Simulation summary

Ag1 Au5 Cu6 [Cmmm] | r²SCAN | D(EF): 0.29 per eV per atom
TiAlGe [P4/nmm] | r²SCAN | D(EF): 0.49 per eV per atom